| Formula | System | Functional | Remark | Surface reaction energy ΔE, each adsorbate in its own cell [eV] |
|---|---|---|---|---|
| Ir(CH₂CH)(C₂H₄)* → Ir(C₂H₄)* + CH₂CH* on Ir(100) | - | RPBE//rev-vdW-DF2 | this method puts whole depositions too far uphill | -0.16 |
| surface reaction HCOOH(ads) → HCO(ads) + OH(ads) on CO-covered Rh(211) (9.4 CO per nm²) | periodic surface cell of 1.07 square nanometres | optB88-vdW//rev-vdW-DF2 | not checked against measurements | 0.58 |